Calculated properties

Compound	Space group	Case	Functional	E_vac − E_VBM [eV]
orthorhombic Zn-Bi compound ZnBi	Pbca, orthorhombic	(010) slab, t_film = 8.1 Å	WC	4.3